According to MACE-MPA-0+D3(BJ) (machine-learned potential), Y2Sc4InN7 (space group I4mm) (remark: without LO-TO splitting) has a top zone-centre optical mode of 621 cm^-1.
At the GGA-PBEsol level, ZnSiN2 (space group R3m) (uniaxial strain ∥ [11-20]: -1.5%) (remark: without LO-TO splitting) shows a top zone-centre optical mode of 1005 cm^-1.
At the MACE-MPA-0 (machine-learned potential) level, HfZrTiO6 (space group P3m1) (remark: without LO-TO splitting) shows a top zone-centre optical mode of 632 cm^-1.
According to PET-OMat-S (machine-learned potential), Fe3Ni4Hg (space group Pmmm) (remark: without LO-TO splitting) has a top zone-centre optical mode of 267 cm^-1.
At the r²SCAN level, Sc2InN3 (space group P-3m1) ((10-10) in-plane biaxial strain of +1%) (remark: without LO-TO splitting) shows a top zone-centre optical mode of 639 cm^-1.
According to GGA-PBE, Pd2Si (space group Fm-3m) (remark: without LO-TO splitting) has a top zone-centre optical mode of 306 cm^-1.
At the PET-OMAD-S (machine-learned potential) level, MgCdTe2 (space group P4/mmm) (-1.5% uniaxial strain along [001], other dimensions held) (remark: without LO-TO splitting) shows a top zone-centre optical mode of 187 cm^-1.
At the PET-OMat-S (machine-learned potential) level, NbTaMo2 (space group Fm-3m) (remark: without LO-TO splitting) shows a top zone-centre optical mode of 241 cm^-1.